First-principles data

Within r2SCAN meta-GGA, Mg5AgZn2 (space group I4/mcm) is found to have a field gradient Vzz (Ag) of 2.41 ×10²¹ V/m², a field gradient's asymmetry (Ag) of 0.00, a field gradient Vzz (Zn) of -3.71 ×10²¹ V/m², a field gradient's asymmetry (Zn) of 0.02, a quadrupole coupling size (Zn) of 10.9 MHz and a highest NQR line (Zn) of 3.28 MHz.

Within r2SCAN+U, Sr4Ti3VO12 (space group I4/mmm) is found to have a gap slope with pressure of -9.1 meV/GPa, a computed gap slope with log volume of 1.72 eV, a log moment slope with log volume of 0.44 and a hydrostatic bulk modulus of 189 GPa.

Within r2SCAN+rVV10, AgBO2 (space group C2/c) is found to have a gap slope with pressure of 4.2 meV/GPa, a computed gap slope with log volume of -0.33 eV, a computed least direct gap slope with log volume of -0.98 eV and a hydrostatic bulk modulus of 79.8 GPa.

Tl12PoS5 (space group C2/m) was studied in r2SCAN+rVV10, where its mean Bader basin volume (Tl) equals 32.0 Å³, its mean Bader basin volume (Po) equals 41.5 Å³ and its mean Bader basin volume (S) equals 27.3 Å³.

La3Pt2Sn4 (space group C2/m) was studied in r2SCAN meta-GGA, where its states at Fermi level with spin-orbit coupling equals 0.44 per eV per atom.

Within r2SCAN meta-GGA, Y3CuIn3Ge2 (space group P-62m) is found to have a volume of 22.0 Å³/atom.

CsHoSiS4 (space group P212121) was studied in r2SCAN+rVV10, where its distance to the next valence band equals 0.00 eV.

CdBeTe2 (space group Pmn21) was studied in r2SCAN+rVV10, where its elastic constant (C44) equals 31.0 GPa, its elastic constant (C55) equals 30.4 GPa and its elastic constant (C66) equals 14.5 GPa.

Dy2Te4O11 (space group C2/c) was studied in r2SCAN shifted to the HSE06 gap, where its refractive index at long wavelengths equals 2.08, its electronic permittivity equals 4.34, its refractive index at 589 nm equals 2.14, its birefringence at long wavelengths equals 0.234, its birefringence at 589 nm equals 0.261 and its Abbe number equals 27.

MnFeP2 (space group Pmn21) was studied in r2SCAN meta-GGA, where its magnetisation equals 0.25 T and its spin polarisation at Fermi level equals -88 %.

Within r2SCAN meta-GGA, TiCrSi (space group P4/nmm) is found to have a magnetic moment of 0.00 μB/atom.

Ti4RuPd (space group P4/mmm) was studied in r2SCAN meta-GGA (remark: metallic, and in good metals electrons carry most of the heat), where its electronic thermal conductivity by Wiedemann Franz at 300 K equals 34 W/(m K), its bulk over shear modulus equals 2.03, its longitudinal sound speed equals 6.16 km/s, its transverse sound speed equals 3.36 km/s, its mean sound speed equals 3.74 km/s, its Debye temperature equals 447 K and its minimum lattice thermal conductivity equals 1.2 W/(m K).